Simulation summary

tungsten disilicide (WSi₂) in I4/mmm, No. 139, self-supporting film (orientation (110), thickness 0.68 nm), 3 atomic layers thick, top surface covered by an ordered hydrogen overlayer at 5.6 atoms nm⁻² by PBEsol on rescaled r2SCAN geometries -> DOS(E_F) normalised by the number of atoms in the conductor 0.692 states/(eV atom)
AlPt in P2₁3, No. 198, self-supporting film (orientation (100), thickness 0.49 nm), 4-atomic-layer slab, Al/Pt termination on both sides, each cut 0.92 Å above the adjacent Al/Pt layer by r2SCAN -> Fermi-level DOS per atom 0.335 states/(eV atom)
ruthenium monosilicide (RuSi) in Pm-3m, No. 221, self-supporting film (orientation (110), thickness 0.41 nm), 2-layer slab by r2SCAN -> Fermi-level DOS per atom 0.621 states/(eV atom)
ruthenium aluminide (RuAl) in Pm-3m, No. 221, self-supporting film (orientation (100), thickness 1.94 nm), 13-layer slab, Al-terminated on both sides by PBEsol + non-self-consistent spin-orbit coupling on rescaled r2SCAN geometries -> Fermi-level DOS per atom 0.624 states/(eV atom)
AlMo₃ in Pm-3n, No. 223, self-supporting film (orientation (100), thickness 0.43 nm), 3 atomic planes, Al/Mo termination top and bottom by RPBE on rescaled r2SCAN geometries (remark: functionals differ widely on its moments) -> Fermi-level DOS per atom 1.30 states/(eV atom)
copper dialuminide (CuAl₂) in I4/mcm, No. 140, Al randomly substituted for Cu, 2.9 defects per 100 lattice sites, i.e. 9% of the Cu sublattice by r2SCAN on PBEsol geometries -> Fermi-level DOS per atom 0.30 states/(eV atom)
molybdenum disilicide (MoSi₂) in I4/mmm, No. 139, Ge randomly substituted for Si, 12.2 defects per 100 lattice sites, i.e. 18% of the Si sublattice by r2SCAN on PBEsol geometries -> Fermi-level DOS per atom 0.067 states/(eV atom)
cobalt (Co) in Fm-3m, No. 225, self-supporting film (orientation (111), thickness 1.4 nm), 7-layer slab by PBEsol -> Fermi-level DOS per atom 1.42 states/(eV atom)
titanium mononitride (TiN) in Fm-3m, No. 225, self-supporting film (orientation (100), thickness 0.64 nm), 3 atomic layers thick, top surface covered by an ordered fluorine overlayer at 5.6 atoms nm⁻² by r2SCAN -> DOS(E_F) normalised by the number of atoms in the conductor 0.337 states/(eV atom)
RhSi in Pnma, free-standing 0.75 nm diameter [010] nanowire, 10 atoms per repeat, as Rh5Si5 by PBEsol + non-self-consistent spin-orbit coupling on rescaled r2SCAN geometries (remark: functionals differ widely on its moments; its moments gain little, and may vanish with more k-points) -> Fermi-level DOS per atom 0.582 states/(eV atom)
NiAl in Pm-3m, randomly placed interstitial C atoms, 11.8 per 100 lattice sites, begun on the site that a DFT search chose by LDA on PBEsol geometries (remark: the interstitials may not be on their most stable site; many interstitials left their starting site; the lattice partly rebuilt itself on relaxing; a cell changed shape, which a film might not allow; not fully relaxed) -> Fermi-level DOS per atom 0.36 states/(eV atom)
hafnium mononitride (HfN) in Fm-3m, No. 225, Si randomly substituted for Hf, 5.8 defects per 100 lattice sites, i.e. 12% of the Hf sublattice by LDA on PBEsol geometries -> Fermi-level DOS per atom 0.30 states/(eV atom)
nickel monosilicide (NiSi) in Pnma, No. 62, C atoms dispersed at random in the lattice interstices, 6.2 per 100 host sites, initial site from a DFT search by r2SCAN on PBEsol geometries (remark: the interstitials may not be on their most stable site; a cell changed shape, which a film might not allow; not fully relaxed) -> Fermi-level DOS per atom 0.31 states/(eV atom)
scandium trialuminide (Al₃Sc) in Pm-3m, No. 221, freestanding 0.93-nm-diameter nanowire oriented along the [111] direction, Al₂₁Sc₇ per period, 28 atoms in total by RPBE on rescaled r2SCAN geometries (remark: run without spin, though it may be magnetic) -> Fermi-level DOS per atom 0.625 states/(eV atom)
cobalt aluminide (CoAl) in Pm-3m, No. 221, self-supporting film (orientation (111), thickness 0.41 nm), 5-layer slab, Al-terminated on both sides by r2SCAN on rescaled PBEsol geometries -> Fermi-level DOS per atom 1.67 states/(eV atom)
rhodium aluminide (RhAl) in Pm-3m, No. 221, Al lattice sites left vacant at random, 2.8 defects per 100 lattice sites, i.e. 6% of the Al sublattice by LDA on PBEsol geometries -> Fermi-level DOS per atom 0.15 states/(eV atom)
Mo in Im-3m, randomly placed interstitial B atoms, 3.0 per 100 lattice sites by r2SCAN on PBEsol geometries -> Fermi-level DOS per atom 0.57 states/(eV atom)
iridium (Ir) in Fm-3m, No. 225, O atoms dispersed at random in the lattice interstices, N_defects/N_sites = 12.0/100 by PBEsol -> Fermi-level DOS per atom 0.95 states/(eV atom)
copper (Cu) in Fm-3m, No. 225, H atoms dispersed at random in the lattice interstices, N_defects/N_sites = 2.9/100 by PBEsol -> Fermi-level DOS per atom 0.29 states/(eV atom)
TaN in P-6m2, randomly placed Si atoms on Ta sites, 2.9 per 100 lattice sites, or 6% of the Ta sites by r2SCAN on PBEsol geometries -> Fermi-level DOS per atom 0.085 states/(eV atom)
niobium phosphide (NbP) in I4₁md, No. 109, self-supporting film (orientation (112), thickness 1.09 nm), asymmetric slab of 10 atomic layers, Nb-terminated top surface by PBEsol + non-self-consistent spin-orbit coupling on rescaled r2SCAN geometries (remark: functionals differ widely on its moments) -> Fermi-level DOS per atom 0.428 states/(eV atom)
tungsten carbide (WC) in P-6m2, No. 187, O randomly substituted for C, 2.9 defects per 100 lattice sites, i.e. 6% of the C sublattice by LDA on PBEsol geometries -> Fermi-level DOS per atom 0.090 states/(eV atom)